Calculated properties

Task: estimate the DFT (LDA) result for BiMoN₂ [R-3m].
Answer: density of states within about 0.2 eV of the Fermi energy 0.767 states/eV per atom and avg. Fermi velocity vF 3.735 10⁵ m/s

Q: What does DFT (PBEsol) give for Sc₅RhZn₄ [P4/mmm]?
A: The density of states within about 0.2 eV of the Fermi energy is 0.857 states/eV per atom.

Q: What does r2SCAN+SOC give for Ti2TaSn [P42/mmc] (+2% biaxial strain in the (001) plane, other dimensions held)?
A: The density of states within about 0.2 eV of the Fermi energy is 1.571 states/eV per atom, the strain energy per atom is 14.72 meV atom⁻¹ and the average of the two in-plane principal stresses (tension taken as positive) is 6.054 GPa.

Task: estimate the r2SCAN-L result for IrTeBr [Pmmn].
Answer: density of states within about 0.2 eV of the Fermi energy 0.159 states/eV per atom

Task: estimate the DFT (r2SCAN) result for MnFeCo₂Ni₄ [Pmm2] (-4.5% biaxial strain in the (001) plane, other dimensions held).
Answer: density of states within about 0.2 eV of the Fermi energy 0.610 states/eV per atom, spin polarization near the Fermi level -50.48 %, largest single-site spin moment (m_max) 3.414 Bohr magnetons, strain energy per atom 69.00 meV atom⁻¹ and average of the two in-plane principal stresses (tension taken as positive) -24.99 GPa

Q: What does AM05 give for MgZnPt₆ [Fm-3m] (-2.4% biaxial strain in the (111) plane, other dimensions held)?
A: The density of states within about 0.2 eV of the Fermi energy is 0.829 states/eV per atom.

Task: estimate the hybrid DFT (HSE06) result for Ru2CoAl3 [P4/mmm].
Answer: density of states within about 0.2 eV of the Fermi energy 0.293 states/eV per atom

Q: What does rev-vdW-DF2 give for W₂MoGe₂Si₄ [Fmm2] (+3% shear strain between [001] and [100])?
A: The density of states within about 0.2 eV of the Fermi energy is 0.156 states/eV per atom, the strain energy per atom is 5.306 meV atom⁻¹ and the stress in shear is 3.922 GPa.

Task: estimate the DFT (LDA) result for Co₂Pt₂Ni₃ [C2/m] (+0.8% uniaxial strain along [010]).
Answer: density of states within about 0.2 eV of the Fermi energy 1.171 states/eV per atom, spin polarization near the Fermi level -59.05 % and largest single-site spin moment (m_max) 1.701 Bohr magnetons

Task: estimate the BLYP result for Ni₇Ga [I4/mmm].
Answer: density of states within about 0.2 eV of the Fermi energy 1.274 states/eV per atom, spin polarization near the Fermi level -68.47 % and largest single-site spin moment (m_max) 0.457 Bohr magnetons

Q: What does SCAN give for NbCo₂Si [Fm-3m]?
A: The density of states within about 0.2 eV of the Fermi energy is 0.314 states/eV per atom, the avg. Fermi velocity vF is 4.700 10⁵ m/s, the spin polarization near the Fermi level is 77.90 % and the largest single-site spin moment (m_max) is 1.408 Bohr magnetons.

Task: estimate the r2SCAN-L result for HfFePtSi2 [I-4m2].
Answer: density of states within about 0.2 eV of the Fermi energy 0.433 states/eV per atom

Q: What does DFT (PBEsol) give for CoPtSi [P4/nmm] (-1.5% uniaxial strain along [001])?
A: The density of states within about 0.2 eV of the Fermi energy is 0.783 states/eV per atom, the strain energy per atom is 1.776 meV atom⁻¹ and the uniaxial stress (tension positive) is -3.073 GPa.

Task: estimate the GFN1-xTB (tight binding) result for NbWMoS₆ [P3m1] (+3% uniaxial strain along [11-20]) (remark: doubtful: it relaxed to a cell whose proportions differ from the given one's by over 8%).
Answer: density of states within about 0.2 eV of the Fermi energy 0.508 states/eV per atom, strain energy per atom 6.436 meV atom⁻¹ and uniaxial stress (tension positive) 3.884 GPa

Task: estimate the mTASK result for Fe2PtAu3Ir2 [Pmmm].
Answer: density of states within about 0.2 eV of the Fermi energy 0.566 states/eV per atom, spin polarization near the Fermi level -42.30 % and largest single-site spin moment (m_max) 3.702 Bohr magnetons

Q: What does LDA+SOC give for AuCd-type MoPt?
A: The density of states within about 0.2 eV of the Fermi energy is 0.780 states/eV per atom and the avg. Fermi velocity vF is 3.458 10⁵ m/s.